First-principles data

formula, space group, case, theory, remark, result
AlGaSe5, I-4, at a pressure of 0.5 GPa, DFT-LDA, -, volume per atom 23.0 Å³/atom
ordered MgSe0.4Te0.6, I-4m2, -, DFT (r2SCAN), without LO-TO splitting, highest phonon wavenumber at q = 0 (without LO–TO splitting) 303 cm^-1
Ti3Mo2WGe2Si, Amm2, -, hybrid DFT (HSE06), -, bulk modulus B_0 197 GPa
ordered K0.5Rb0.5GaTe2, I422, -, hybrid DFT (HSE06), -, electron effective mass m* 0.31 m₀